{"formula": "Al4HfZrO10", "sg": "Amm2", "xc": "GGA-PBEsol", "remark": "doubtful: the cell and its end members may not have kept one structure", "energy of mixing from Al2ZrO5 and Al2HfO5 in the Cmcm structure [meV/atom]": 0.120}